| Compound | Space group | System | experiment | Method | Remark | Result |
|---|---|---|---|---|---|---|
| Lu3TlC | No. 221 | - | - | DFT-r2SCAN | - | E_f -0.65 eV atom⁻¹ |
| alpha-P4S3 | - | Li in an interstitial position (Li_i) | - | the study of a defect in DD-RSH-CAM (with r2SCAN+rVV10's lattice and size correction) | - | DD-RSH-CAM donor ionization energy 0.89 eV; defect acceptor level above the VBM (DD-RSH-CAM) 3.31 eV; deepest defect level from the nearest band edge (DD-RSH-CAM) 0.89 eV |
| Sr16InRh7Ta8O48 | I4/m | (110) surface | - | DFT-r2SCAN | - | surface formation energy 1.36 J m-2 |
| TiNF | No. 59 | (001)-oriented surface | - | HSE06, as a correction to r2SCAN+rVV10 | - | ionization energy (HSE06) 7.03 eV; HSE06 electron affinity 5.29 eV |
| Al35IrN36 | No. 156 | - | - | DFT-r2SCAN | - | K0 209 GPa |
| pyrochlore Ca2Ir2O7 | - | - | - | DFT-r2SCAN | - | E_f -1.80 eV atom⁻¹ |
| ordered inverse spinel Mg2TiO4 | - | - | - | DFT-r2SCAN | - | self-trapped hole (STH) binding energy 0.758 eV; position of the hole polaron level relative to the valence band edge 2.24 eV |
| Ti3Si | No. 194 | single indium impurity atom | - | DFT-r2SCAN | - | In solution energy E_sol -0.70 eV; E_sol(In) at the solubility limit 0.08 eV; In solute misfit volume ΔV 9.9 Å³ |
| Hg8Cd7PdO16 | No. 12 | - | - | DFT-HSE06 | - | maximum magnetic moment on an individual atom 1.35 μB; magnetisation μ0M 0.04 T |
| CdAl4As4S | No. 160 | - | - | DFT-HSE06 | - | calculated minimum direct band gap 2.38 eV; calculated band gap including spin-orbit coupling 2.16 eV |
| MgH2 | No. 61 | - | - | DFT-r2SCAN | - | modulus of rigidity 38 GPa; E-modulus 93 GPa |
| Hf3CSb | Cmcm | (130) surface | - | DFT-r2SCAN | - | surface formation energy 1.42 J m-2 |
| RbCuZrTe3 | No. 11 | - | - | r2SCAN+rVV10 | - | energy of the next band above the CBM at the same k-point, relative to the CBM 0.33 eV; smallest energy separation to the next band among states near the valence band maximum 0.10 eV; mh* along the lightest direction 0.19 mₑ; hole effective mass in the heaviest direction 9.08 mₑ; energy separation between the VBM and the opposite-spin valence band edge 0.00 eV; separation ΔE between the top valence band and the next lower band at the hole band edge 0.23 eV |
| Dy3Sb2Se | No. 71 | (010)-oriented surface | - | r2SCAN+rVV10 | - | work function 3.26 eV |
| RhCuAl2 | No. 225 | (110)-oriented surface, slab: large | - | DFT-r2SCAN | - | r²SCAN ΔE_ads(O) -0.948 eV |
| Sc4ZrO | No. 15 | - | - | r2SCAN+rVV10 | - | volume 19.7 Å³/atom |
| Bi4SnSi5O18 | No. 6 | - | - | r2SCANh | - | magnetic moment 0.00 μ_B/atom |
| Sc4Mg3 | No. 139 | - | - | r2SCAN+rVV10 | - | ρ_calc 2.56 g/cm³; signed distance to the hull of all other phases (positive above) 9 meV per atom; cohesive energy Ec 3.21 eV atom⁻¹; N(EF) 0.93 per eV per atom |
| Fe3Pt4Ga | Pmmm | (001) surface | - | DFT-r2SCAN | - | r²SCAN ΔE_ads(N) -0.10 eV; r²SCAN ΔE_ads(O) 0.13 eV; r2SCAN adsorption energy of N relative to that of O -0.23 eV |
| CaNi5B2 | Immm | - | - | DFT-r2SCAN | - | volume 11.1 Å³/atom |
| Ca2BN2F | No. 62 | - | - | DFT-r2SCAN | - | K0 84 GPa |
| Cu2BeSiTe4 | No. 121 | - | - | the study of doping limits (r2SCAN, against HSE06's band edges) | - | CBM energy minus n-type Fermi-level pinning energy 0.69 eV; p-type pinning energy relative to the VBM -0.25 eV; minimum of the electron and hole doping limits -0.25 eV |
| MnCr2Se4 | No. 12 | - | - | r2SCAN+rVV10 | - | magnetic moment 0.00 μ_B/atom |
| apatite-type Ba5Re3O15I | - | - | - | r2SCAN+rVV10 | - | volume 17.1 Å³/atom |
| cassiterite (SnO2) | - | - | band gap = 3.5 eV (n-type electrode) | DFT-HSE06 | - | calculated band-gap energy 2.82 eV |
| Co3CdN | No. 221 | - | - | DFT-r2SCAN | - | modulus of rigidity 96 GPa; E-modulus 249 GPa |
| BaCaSb3 | Pnna | - | - | r2SCAN+rVV10 | - | calculated band-gap energy 0.00 eV |
| Ti3Zn3C | Fd-3m | - | - | DFT-r2SCAN | - | magnetic moment 0.14 μ_B/atom |
| Mg13Ag3 | No. 187 | (0001)-oriented surface | - | RPBE | - | energy of hydrogen adsorption with the revised Perdew–Burke–Ernzerhof (RPBE) functional -0.12 eV |
| CaZrN2 | R-3m | - | - | DFT-r2SCAN | - | volume 13.3 Å³/atom |
| Cs3ReN3 | No. 14 | - | - | DFT-r2SCAN | - | volume 25.2 Å³/atom |
| BiAlTeO6 | No. 149 | (10-11)-oriented surface | - | DFT-r2SCAN | may be polar | surface formation energy 1.17 J m-2 |